| Formula | Functional | Remark | Result |
|---|---|---|---|
| substitutional Sn at a site 3.8 Å below the Ir(100) surface | BEEF-vdW on rescaled rev-vdW-DF2 geometries | the same calculation in rev-vdW-DF2 missed its lab check on pure metals; the real surface reconstructs, unlike this one | ΔE_sub for host + α-Sn(s) → Sn-substituted host + Ir(s) 0.61 eV |
| Ta in place of one Cu atom in the top plane of the Cu(110) surface | r2SCAN+rVV10 on rescaled rev-vdW-DF2 geometries | the same calculation in rev-vdW-DF2 missed its lab check on pure metals | formation energy of substitutional Ta on the Cu site (referenced to the elemental solids) 2.18 eV; segregation energy relative to the equivalent site 3.7 Å below the surface (negative if this site is favored) 0.84 eV |